First-principles data

Task: estimate the r2SCAN+rVV10 result for RbInI2 [Pnma].
Answer: net magnetic moment μ 0.00 μB/atom

Q: What does r2SCAN give for V2Co3Sn2 [P-4m2]?
A: The net magnetic moment μ is 0.43 μB/atom.

Task: estimate the r2SCAN result for CsPtIrTe3 [C2/m].
Answer: net magnetic moment μ 0.00 μB/atom

Task: estimate the r2SCAN result for La2AgSi3 [P-6m2].
Answer: net magnetic moment μ 0.00 μB/atom

Task: estimate the HSE06 result for K3CuSn2Si2 [Pmmn].
Answer: net magnetic moment μ 0.00 μB/atom

Q: What does vdW-DF-cx give for Au4Sn [R-3m]?
A: The net magnetic moment μ is 0.00 μB/atom.

Q: What does r2SCAN+rVV10 give for HfZr2Se6 [P-31m]?
A: The net magnetic moment μ is 0.00 μB/atom.

Q: What does HSE06 give for InAl4N5 [Cc]?
A: The net magnetic moment μ is 0.00 μB/atom.

Q: What does r2SCAN+rVV10 give for Pb3MgS4 [Pm-3m]?
A: The net magnetic moment μ is 0.00 μB/atom.

Task: estimate the r2SCAN+U result for GaCrF6 [R-3].
Answer: net magnetic moment μ 0.38 μB/atom

Q: What does HSE06 give for CsGaSCl2 [Immm]?
A: The net magnetic moment μ is 0.00 μB/atom.

Task: estimate the r2SCAN result for HgBe4TeSe3 [P3m1].
Answer: net magnetic moment μ 0.00 μB/atom

Task: estimate the r2SCAN result for Lu2CrTh3O12 [P-42m].
Answer: net magnetic moment μ 0.00 μB/atom

Q: What does r2SCAN give for Ba4ScNb3O12 [Im-3m] (remark: the magnetic order is undecided)?
A: The net magnetic moment μ is 0.03 μB/atom.

Task: estimate the HSE06 result for ZnSnP2 [Pna21].
Answer: net magnetic moment μ 0.00 μB/atom

Task: estimate the r2SCAN+rVV10 result for NaCaSnTaN4 [R3m].
Answer: net magnetic moment μ 0.00 μB/atom